Simulation summary

HSE run on nitrogen-on-oxygen substitutional defect in InGaZnO₄ (amorphous, low density, 5.53 g/cm³), O site coordinated by two Zn (2.07, 2.17 Å) and two In (2.09, 2.15 Å) in the pristine host (remark: a learned potential made the glass; not checked against measurements, and a related check on crystals missed; the RPA puts such levels lower in energy; one site in one model) finished: (+/-) CTL below the CBM = 0.88 eV